With PBEsol on r2SCAN geometries, we obtain for dissolved Pt in NbN (space group P-6m2) (rich limits set by the pure elements or spontaneous vacancies, ignoring other compounds) (remark: not checked against measurements) a Nb-rich equilibrium activation enthalpy of interstitial diffusion, with its most stable site as the zero of energy of 9.18 eV and a N-rich equilibrium activation enthalpy of interstitial diffusion, with its most stable site as the zero of energy of 11.85 eV.
With PBEsol on r2SCAN geometries, we obtain for dissolved Ge in TiC (space group Fm-3m) (rich limits set by the pure elements or spontaneous vacancies, ignoring other compounds) (remark: not checked against measurements) a Ti-rich equilibrium activation enthalpy of interstitial diffusion, with its most stable site as the zero of energy of 7.18 eV and a C-rich equilibrium activation enthalpy of interstitial diffusion, with its most stable site as the zero of energy of 6.51 eV.
With optB86b-vdW on r2SCAN geometries, we obtain for lithium impurity atoms dissolved in cubic Ta (tantalum) (space group Im-3m, No. 229) (remark: the same calculation in r2SCAN missed its lab check; this route is in doubt) an equilibrium interstitial diffusion activation energy Q, measured from its lowest-energy site of 2.47 eV.
Calculations on dissolved Ti in ZrSi2 (space group Cmcm) (rich limits set by the pure elements or spontaneous vacancies, ignoring other compounds) with r2SCAN meta-GGA (remark: not checked against measurements) yield a Zr-rich equilibrium activation enthalpy of interstitial diffusion, with its most stable site as the zero of energy of 3.76 eV and a Si-rich equilibrium activation enthalpy of interstitial diffusion, with its most stable site as the zero of energy of 4.86 eV.
Calculations on indium impurity atoms dissolved in cubic ZrC (zirconium carbide) (space group Fm-3m, No. 225) (rich limits set by the pure elements or spontaneous vacancies, ignoring other compounds) with RPBE on r2SCAN geometries (remark: not checked against measurements) yield a Zr-rich equilibrium activation enthalpy of interstitial diffusion, with its most stable site as the zero of energy of 6.84 eV and a C-rich equilibrium activation enthalpy of interstitial diffusion, with its most stable site as the zero of energy of 7.47 eV.
With r2SCAN meta-GGA, we obtain for silicon impurity atoms dissolved in orthorhombic Mo2C (dimolybdenum carbide) (space group Pbcn, No. 60) (rich limits set by the pure elements or spontaneous vacancies, ignoring other compounds) (remark: not checked against measurements) a Mo-rich equilibrium activation enthalpy of interstitial diffusion, with its most stable site as the zero of energy of 3.15 eV and a C-rich equilibrium activation enthalpy of interstitial diffusion, with its most stable site as the zero of energy of 3.40 eV.
Calculations on silicon impurity atoms dissolved in hexagonal VN (vanadium nitride) (space group P-6m2, No. 187) (rich limits set by the pure elements or spontaneous vacancies, ignoring other compounds) with r2SCAN meta-GGA (remark: not checked against measurements) yield a V-rich equilibrium activation enthalpy of interstitial diffusion, with its most stable site as the zero of energy of 6.68 eV and a N-rich equilibrium activation enthalpy of interstitial diffusion, with its most stable site as the zero of energy of 9.39 eV.
With r2SCAN meta-GGA, we obtain for lithium impurity atoms dissolved in hexagonal TiB2 (titanium diboride) (space group P6/mmm, No. 191) (rich limits set by the pure elements or spontaneous vacancies, ignoring other compounds) (remark: not checked against measurements; may not be converged with the cell's size; this route is in doubt) a Ti-rich equilibrium activation enthalpy of interstitial diffusion, with its most stable site as the zero of energy of 3.68 eV and a B-rich equilibrium activation enthalpy of interstitial diffusion, with its most stable site as the zero of energy of 7.05 eV.
With PBEsol on r2SCAN geometries, we obtain for sodium impurity atoms dissolved in orthorhombic Ni2Si (dinickel silicide) (space group Pnma, No. 62) (rich limits set by the pure elements or spontaneous vacancies, ignoring other compounds) (remark: not checked against measurements; the whole cell distorts, so it may depend on the cell's size; this route is in doubt) a Ni-rich equilibrium activation enthalpy of interstitial diffusion, with its most stable site as the zero of energy of 5.41 eV and a Si-rich equilibrium activation enthalpy of interstitial diffusion, with its most stable site as the zero of energy of 4.96 eV.
Calculations on germanium impurity atoms dissolved in trigonal Ta2C (tantalum hemicarbide) (space group P-3m1, No. 164) (rich limits set by the pure elements or spontaneous vacancies, ignoring other compounds) with optB86b-vdW on r2SCAN geometries (remark: not checked against measurements) yield a Ta-rich equilibrium activation enthalpy of interstitial diffusion, with its most stable site as the zero of energy of 5.07 eV and a C-rich equilibrium activation enthalpy of interstitial diffusion, with its most stable site as the zero of energy of 5.76 eV.
With optB86b-vdW on r2SCAN geometries, we obtain for dissolved Ta in WN (space group Pm-3m) (rich limits set by the pure elements or spontaneous vacancies, ignoring other compounds) (remark: not checked against measurements) a W-rich equilibrium activation enthalpy of interstitial diffusion, with its most stable site as the zero of energy of 7.81 eV and a N-rich equilibrium activation enthalpy of interstitial diffusion, with its most stable site as the zero of energy of 8.90 eV.
With r2SCAN meta-GGA, we obtain for dissolved Ni in TiSi (space group Pnma) (rich limits set by the pure elements or spontaneous vacancies, ignoring other compounds) (remark: not checked against measurements) a Ti-rich equilibrium activation enthalpy of interstitial diffusion, with its most stable site as the zero of energy of 4.22 eV and a Si-rich equilibrium activation enthalpy of interstitial diffusion, with its most stable site as the zero of energy of 2.61 eV.
Calculations on dissolved Ag in Nb4N3 (space group I4/mmm) (rich limits set by the pure elements or spontaneous vacancies, ignoring other compounds) with PBEsol on r2SCAN geometries (remark: not checked against measurements) yield a Nb-rich equilibrium activation enthalpy of interstitial diffusion, with its most stable site as the zero of energy of 5.47 eV and a N-rich equilibrium activation enthalpy of interstitial diffusion, with its most stable site as the zero of energy of 7.51 eV.
With PBEsol on r2SCAN geometries, we obtain for magnesium impurity atoms dissolved in cubic TaC (tantalum carbide) (space group Fm-3m, No. 225) (rich limits set by the pure elements or spontaneous vacancies, ignoring other compounds) (remark: not checked against measurements) a Ta-rich equilibrium activation enthalpy of interstitial diffusion, with its most stable site as the zero of energy of 10.98 eV and a C-rich equilibrium activation enthalpy of interstitial diffusion, with its most stable site as the zero of energy of 11.40 eV.
Calculations on dissolved Ta in MoN (space group Pnma) (rich limits set by the pure elements or spontaneous vacancies, ignoring other compounds) with r2SCAN meta-GGA (remark: not checked against measurements; the perfect host can distort, which makes this less sure; this route is in doubt) yield a Mo-rich equilibrium activation enthalpy of interstitial diffusion, with its most stable site as the zero of energy of 10.68 eV and a N-rich equilibrium activation enthalpy of interstitial diffusion, with its most stable site as the zero of energy of 11.70 eV.
Calculations on beryllium impurity atoms dissolved in orthorhombic NiSi (nickel monosilicide) (space group Pnma, No. 62) (rich limits set by the pure elements or spontaneous vacancies, ignoring other compounds) with RPBE on r2SCAN geometries (remark: not checked against measurements) yield a Ni-rich equilibrium activation enthalpy of interstitial diffusion, with its most stable site as the zero of energy of 3.06 eV and a Si-rich equilibrium activation enthalpy of interstitial diffusion, with its most stable site as the zero of energy of 2.13 eV.
Calculations on silver impurity atoms dissolved in cubic NiSi2 (nickel disilicide) (space group Fm-3m, No. 225) (rich limits set by the pure elements or spontaneous vacancies, ignoring other compounds) with PBEsol on r2SCAN geometries (remark: not checked against measurements) yield a Ni-rich equilibrium activation enthalpy of interstitial diffusion, with its most stable site as the zero of energy of 5.20 eV and a Si-rich equilibrium activation enthalpy of interstitial diffusion, with its most stable site as the zero of energy of 4.53 eV.
With RPBE on r2SCAN geometries, we obtain for molybdenum impurity atoms dissolved in hexagonal TaN (tantalum nitride) (space group P-62m, No. 189) (rich limits set by the pure elements or spontaneous vacancies, ignoring other compounds) (remark: not checked against measurements; may not be converged with the cell's size; this route is in doubt) a Ta-rich equilibrium activation enthalpy of interstitial diffusion, with its most stable site as the zero of energy of 9.31 eV and a N-rich equilibrium activation enthalpy of interstitial diffusion, with its most stable site as the zero of energy of 11.28 eV.
With r2SCAN meta-GGA, we obtain for lithium impurity atoms dissolved in orthorhombic TiSi2 (titanium disilicide) (space group Cmcm, No. 63) (rich limits set by the pure elements or spontaneous vacancies, ignoring other compounds) (remark: not checked against measurements) a Ti-rich equilibrium activation enthalpy of interstitial diffusion, with its most stable site as the zero of energy of 4.88 eV and a Si-rich equilibrium activation enthalpy of interstitial diffusion, with its most stable site as the zero of energy of 4.18 eV.
Calculations on iron impurity atoms dissolved in tetragonal Ti2N (dititanium nitride) (space group P42/mnm, No. 136) (rich limits set by the pure elements or spontaneous vacancies, ignoring other compounds) with r2SCAN meta-GGA (remark: not checked against measurements) yield a Ti-rich equilibrium activation enthalpy of interstitial diffusion, with its most stable site as the zero of energy of 1.76 eV and a N-rich equilibrium activation enthalpy of interstitial diffusion, with its most stable site as the zero of energy of 3.96 eV.
Calculations on rhenium impurity atoms dissolved in tetragonal Ta4N5 (space group I4/m, No. 87) (rich limits set by the pure elements or spontaneous vacancies, ignoring other compounds) with optB86b-vdW on r2SCAN geometries (remark: not checked against measurements; this route is in doubt) yield a Ta-rich equilibrium activation enthalpy of interstitial diffusion, with its most stable site as the zero of energy of 4.91 eV and a N-rich equilibrium activation enthalpy of interstitial diffusion, with its most stable site as the zero of energy of 7.46 eV.
With r2SCAN meta-GGA, we obtain for rhodium impurity atoms dissolved in hexagonal HfB2 (hafnium diboride) (space group P6/mmm, No. 191) (rich limits set by the pure elements or spontaneous vacancies, ignoring other compounds) (remark: not checked against measurements; may not be converged with the cell's size; this route is in doubt) a Hf-rich equilibrium activation enthalpy of interstitial diffusion, with its most stable site as the zero of energy of 8.44 eV and a B-rich equilibrium activation enthalpy of interstitial diffusion, with its most stable site as the zero of energy of 9.53 eV.
Calculations on dissolved Mn in Pd2Si (space group P-62m) (rich limits set by the pure elements or spontaneous vacancies, ignoring other compounds) with PBEsol on r2SCAN geometries (remark: not checked against measurements) yield a Pd-rich equilibrium activation enthalpy of interstitial diffusion, with its most stable site as the zero of energy of 4.51 eV and a Si-rich equilibrium activation enthalpy of interstitial diffusion, with its most stable site as the zero of energy of 4.30 eV.
With PBEsol on r2SCAN geometries, we obtain for dissolved Mn in IrSi (space group Pnma) (rich limits set by the pure elements or spontaneous vacancies, ignoring other compounds) (remark: not checked against measurements) an Ir-rich equilibrium activation enthalpy of interstitial diffusion, with its most stable site as the zero of energy of 2.81 eV and a Si-rich equilibrium activation enthalpy of interstitial diffusion, with its most stable site as the zero of energy of 4.27 eV.